Calculations on a neutral Ti-on-Pd antisite defect (Ti$_\text{Pd}$) in Ti$_{2}$Pt$_{3}$Pd$_{3}$ (P6$_{3}$/mmc) (vs. pure elements, 48 atoms/cell) with r2SCAN+D3(BJ) yield a defect formation energy of 0.26 eV.
With HSE06, we obtain for a neutral helium interstitial (Heᵢ) in RaSnF₆ (R3̄, no. 148) (24-atom cell, from the pure elements) a defect formation energy of 0.75 eV.
With r2SCAN+SOC, we obtain for a neutral Sn-on-Ca antisite defect (Sn$_\text{Ca}$) (site 1 of 3) in Ca$_{5}$Au$_{2}$Sn (Fmmm) (vs. pure elements, 32 atoms/cell) a defect formation energy of 0.03 eV.
With HSE06, we obtain for a neutral Ta-on-Nb antisite defect (Ta$_\text{Nb}$) (site 4 of 5) in TaNb$_{14}$Rh (P4/mmm) (vs. pure elements, 32 atoms/cell) (remark: doubtful: it includes the strain energy of another functional's geometry) a defect formation energy of 0.10 eV.
With PBEsol, we obtain for a neutral Ge vacancy (V$_\text{Ge}$) in LaNiAl$_{4}$Ge$_{2}$ (R$\bar{3}$m) (vs. pure elements, 32 atoms/cell) a defect formation energy of 2.04 eV.
Calculations on a neutral O vacancy (V$_\text{O}$) (3-fold site) in CuTi$_{2}$O$_{5}$ (C2/c) (vs. pure elements, 32 atoms/cell) with r2SCAN+rVV10 (remark: doubtful: it includes the strain energy of another functional's geometry) yield a defect formation energy of 3.91 eV.
Calculations on a neutral rubidium vacancy (V(Rb)) (10-fold site) in RbSO₂H (C2/m, no. 12) (40-atom cell, from the pure elements) with r2SCAN yield a defect formation energy of 4.90 eV.
Calculations on a neutral Cs vacancy (V$_\text{Cs}$) (site 1 of 2) in CsC (P31m) (carbon-rich, 36 atoms/cell) with PET-OMat-S (machine-learned potential) yield a defect formation energy of 1.67 eV.
With PET-OMAD-S (machine-learned potential), we obtain for a neutral Si-on-Mo antisite defect (Si$_\text{Mo}$) (14-fold site) in Mo$_{3}$Si$_{4}$ (I4/mmm) (silicon-rich, 35 atoms/cell) a defect formation energy of 0.71 eV.
With r2SCAN+SOC, we obtain for a neutral Te vacancy in AgCuIn2Se2Te2 (C2) (32-atom cell, from the pure elements) (remark: doubtful: it includes the strain energy of another functional's geometry) a defect formation energy of 2.04 eV.
With r2SCAN, we obtain for the neutral rhenium self-interstitial (Reᵢ) in Mo₃ReS₄Se₄ (Imm2, no. 44) (24-atom cell, from the pure elements) (remark: doubtful: it includes the strain energy of another functional's geometry) a defect formation energy of 3.96 eV.
Calculations on a neutral Y-on-Zn antisite defect (Y$_\text{Zn}$) (14-fold site) in MgY$_{3}$Zn$_{4}$ (R$\bar{3}$m) (vs. pure elements, 32 atoms/cell) with r2SCAN+SOC (remark: doubtful: it includes the strain energy of another functional's geometry) yield a defect formation energy of 1.91 eV.
Calculations on a neutral Se vacancy (Vac$_\text{Se}$) (next to 2 Ti and 1 V) in a sheet of TiV$_{2}$Se$_{6}$ (vs. pure elements, 27 atoms/cell) with PBEsol yield a defect formation energy of 2.10 eV.
With HSE06, we obtain for a neutral S vacancy (V$_\text{S}$) (site 3 of 3) in Ba$_{2}$HfS$_{4}$ (P2$_{1}$/m) (vs. pure elements, 28 atoms/cell) a defect formation energy of 4.49 eV.
With LDA, we obtain for a neutral Cu vacancy (V$_\text{Cu}$) (site 1 of 2) in Cu$_{3}$AlTe$_{4}$ (I$\bar{4}$2m) (vs. pure elements, 32 atoms/cell) (remark: doubtful: it includes the strain energy of another functional's geometry) a defect formation energy of 1.02 eV.
With PBEsol, we obtain for a neutral As vacancy (next to 1 Ga and 3 In) in InGaAs2 (I-42m) (32-atom cell, from the pure elements) a defect formation energy of 2.25 eV.
Calculations on a neutral Fe vacancy (V$_\text{Fe}$) (site 1 of 2) in Ba$_{2}$LaFe$_{3}$O$_{9}$ (P$\bar{3}$m1) (vs. pure elements, 45 atoms/cell) with r2SCAN yield a defect formation energy of 4.03 eV.
With optB88-vdW, we obtain for neutral Li in an interstitial position (Li$_\text{i}$) in α-OsP$_{4}$ (phosphorus-rich, 30 atoms/cell) (remark: doubtful: it includes the strain energy of another functional's geometry) a defect formation energy of 1.42 eV.
Calculations on a neutral Si vacancy (V$_\text{Si}$) in PuSi$_{2}$ (P6/mmm) (plutonium-rich, 36 atoms/cell) with MACE-MPA-0 (machine-learned potential) (remark: not the ground state) yield a defect formation energy of -0.20 eV.
With PBEsol, we obtain for a neutral As vacancy (V$_\text{As}$) (site 4 of 4) in In$_{3}$Al$_{3}$As$_{4}$Sb$_{2}$ (Cm) (vs. pure elements, 36 atoms/cell) (remark: doubtful) a defect formation energy of 2.25 eV.
Calculations on a neutral Ni vacancy (V$_\text{Ni}$) (site 2 of 2) in Ni$_{4}$Zn$_{3}$Ga (Pmma) (vs. pure elements, 32 atoms/cell) with r2SCAN yield a defect formation energy of 0.74 eV.
With r2SCAN, we obtain for a neutral Si vacancy (V$_\text{Si}$) in Ru$_{5}$Si$_{3}$ (P6$_{3}$/mcm) (silicon-rich, 32 atoms/cell) a defect formation energy of 2.87 eV.
Calculations on a neutral Nb-on-Ga antisite defect (Nb$_\text{Ga}$) in Nb$_{6}$PdGa (Pm$\bar{3}$) (vs. pure elements, 32 atoms/cell) with r2SCAN yield a defect formation energy of 0.52 eV.
With HSE06, we obtain for a neutral K-on-Au antisite in RbKAuP (Amm2) (32-atom cell, from the pure elements) (remark: doubtful: it includes the strain energy of another functional's geometry) a defect formation energy of 2.07 eV.